Simulation summary

Crystal, Symmetry, Case, Theory, Remark, Result, experiment
monoclinic Mg9LaSc2 intermetallic, #12, -, DFT (PBEsol), -, density of states within about 0.4 eV of the Fermi level 0.922 states/eV per atom, -
hexagonal BaSrRh6Zn4 intermetallic, #191, -, hybrid DFT (HSE06), -, density of states within about 0.4 eV of the Fermi level 0.509 states/eV per atom; shear modulus (Hill average) 51.69 GPa; Young's modulus (Hill average) 135.0 GPa; elastic constant C11 170.3 GPa; elastic constant C12 80.29 GPa; elastic constant C13 83.19 GPa, -
YFeB, P4/nmm, "(100) surface, 8.8 Å film", DFT (PBEsol), -, mean distance to the nearest neighbour 2.218 Å; distance between the film's outermost nuclei 7.011 Å; shortest distance between two atoms 1.905 Å, -
SrTiO3, Imma, "N substituting for O (5-fold site), 4.17% N", r²SCAN0, doubtful, calculated widest gap near the Fermi level 2.932 eV, "SrTiO3 (perovskite): band gap 3.2 eV (n-type anode, band-gap light photon energy)"
HfTi2SiO8, Cmm2, "(100) surface, 9.6 Å film", hybrid DFT (HSE06), -, mean distance to the nearest neighbour 1.804 Å; distance between the film's outermost nuclei 8.959 Å; shortest distance between two atoms 1.691 Å, -
tetragonal Cs4TeHI, #107, "(100) face, 11.3 Å thick", HSEsol, -, calculated smallest direct gap 2.117 eV, -
monoclinic Zr3Nb4N7 (zirconium niobium nitride), #8, -, r²SCAN+D3(BJ)-ATM, -, density of states within about 0.4 eV of the Fermi level 0.281 states/eV per atom, -
tetragonal dimanganese boride, #140, "Ag_Mn, substituted fraction x = 1/16", DFT (r2SCAN), doubtful, lattice constant a 5.222 Å; lattice constant c 4.267 Å; mean distance from the doped site to its 15 nearest neighbours 2.601 Å; change in volume per atom 13.38 %, -